When the (0001) face of TiPtAl (P6₃/mmc) is calculated with GGA-PBEsol, the specific surface energy is 1.7 J m-2.
We ran r2SCAN+rVV10 on the (310) face of La₄Pb₃ (I4̄3d) and found that its specific surface energy is 1.1 J m-2.
When the (100) face of Gd₄PbSb₂ (I4̄2d) is calculated with r2SCAN+rVV10, the specific surface energy is 1.1 J m-2.
When the (110) surface of ScNi (Pm-3m) (no spin) is calculated with r2SCAN meta-GGA, the specific surface energy is 1.4 J m-2.